With Boltzmann equation in r2SCAN, we obtain for K2TiO3 in Cmcm, orthorhombic (temperature: 300) a r2SCAN BTE lattice thermal conductivity at 300 K, averaged over x, y and z of 2.44 W m-1 K-1.

With DFT (r2SCAN), we obtain for ZnGeO3 ilmenite an electron effective mass m* of 0.26 m_0.

Calculations on Na6H2TeS in P4/mmm, tetragonal with r2SCAN+rVV10 yield a cell volume per atom of 18.7 Å3/atom.

Calculations on SrAcAlO4 in Cmcm with DFT (r2SCAN) yield a magnetic moment of 0.00 μB per atom.

Calculations on KIO2F2 in P-4, tetragonal with hybrid DFT (HSE06) yield a calculated smallest direct gap of 5.83 eV.

With r2SCAN+U, we obtain for Li2CoF4 in Cmmm a cell volume per atom of 10.4 Å3/atom.

With r2SCAN+rVV10, we obtain for Bi2AuGeTe5 in P2/m, monoclinic a mass per unit volume of 7.54 g/cm3, an energy above the lowest-energy combination of other phases of 62 meV per atom and a cohesive energy of 2.96 eV atom⁻¹.

Calculations on Cu2ZnI2Cl4 in P2 with r2SCAN+rVV10 with independent particles and HSE06's gap, where absorption reaches 1 per μm yield an optical absorption edge taken at α = 1 μm⁻¹ of 0.58 eV.

With r2SCAN+rVV10, we obtain for CdSnSBr2 in Cmcm a cell volume per atom of 27.1 Å3/atom.

Calculations on Cs6CdTe4 in P63mc, hexagonal with r2SCAN+rVV10 yield an enthalpy of formation of -1.20 eV atom⁻¹.

Calculations on AgSbI4 in P2/m, monoclinic with r2SCAN+rVV10 yield a mass per unit volume of 5.54 g/cm3, an energy above the lowest-energy combination of other phases of 20 meV per atom and a cohesive energy of 2.28 eV atom⁻¹.

Calculations on LiTaOF4 in Pnma with GW (G0W0@r2SCAN) yield a calculated band-gap energy of 7.24 eV.